DFT results

Formula & Case & Method & Remark & Workfunction [eV] \\
\hline
vanadium(IV) selenide & two-dimensional structure & r2SCAN+rVV10 & doubtful & 4.97 \\
TaMoSe4 & sheet, +1% uniaxial strain in its plane, at right angles to a shortest lattice vector & r²SCAN & - & 5.61 \\
HfNbSeSTe2 & two-dimensional structure, uniaxial strain of +1.2% in the sheet plane, transverse to the shortest primitive vector & LDA & - & 5.01 \\
Sn2Pt2S4Te3Se & two-dimensional structure & GGA-PBEsol & doubtful & 4.68 \\
SnCuO2 & sheet, +4.5% uniaxial strain in its plane, at right angles to a shortest lattice vector & GGA-PBE & doubtful & 5.17 \\
Nb2SeTe3 & two-dimensional structure, εxx = +1.6%, other strain components zero, x ∥ shortest lattice vector & LDA & - & 5.33 \\
TaWSe4 & two-dimensional structure & r²SCAN & - & 5.43 \\
WS2 & sheet, +6% uniaxial strain along a shortest lattice vector & LDA & - & 6.00 \\